Computed values

DFT (r2SCAN) run on Li2TaNbO6 in R3 finished: density = 6.045 g/cm³, mean distance to the nearest neighbour = 1.924 Å, lattice constant a = 5.136 Å, lattice constant c = 13.84 Å, mean distance from Nb to its 6 nearest neighbours = 2.001 Å, mean distance from Ta to its 6 nearest neighbours = 1.997 Å
HSE06+D3(BJ)-ATM run on O4SiSn in P-421m, (100) slab, film thickness 6.8 Å finished: electron affinity = 5.21 eV
PET-OMat-S+D3(BJ) (machine-learned potential) run on AlGa3S6 in Cm, (010) slab, film thickness 3.7 Å finished: surface energy = 0.50 J/m2
DFT-PBE run on Sc2Nb2AuAg in Cm finished: lattice constant a = 13.04 Å, lattice constant b = 3.026 Å, lattice constant c = 6.031 Å, density = 8.326 g/cm³, mean distance to the nearest neighbour = 2.965 Å, β of the conventional cell = 103.4 °
DFT (r2SCAN) run on orthorhombic ruthenium diboride, (100) slab, film thickness 7.1 Å finished: surface energy = 2.71 J/m2
revPBE run on MoNbW2 in Cmm2, (010) slab, film thickness 9.0 Å (remark: doubtful: it includes the strain energy of another functional's geometry) finished: surface energy = 2.84 J/m2
DFT-PBE run on HgSTeZn in R3m, neutral mercury-on-sulfur antisite defect (HgS), 28-atom simulation cell finished: largest shift of a host atom = 0.496 Å
LAK run on sodium bismuth disulfide, thin film exposing the (11-20) face, approximately 8 Å thick, {110} in cubic notation, with yttrium replacing the outermost bismuth finished: ionization energy = 5.30 eV
rev-vdW-DF2 run on Nb2WMo3S6Se6 in P-62m finished: energy of formation = -0.91 eV/atom
DFT (LDA) run on ReS4Ta in Pm, two-dimensional crystal, layer count 2 (remark: doubtful) finished: ionization energy = 5.29 eV
DFT-PBEsol run on AlF12Y3 in Im-3m finished: volume = 18.2 Å³/atom
DFT-PBEsol run on Hg2SSe in Cm, (010) slab, film thickness 8.5 Å finished: electron affinity = 4.65 eV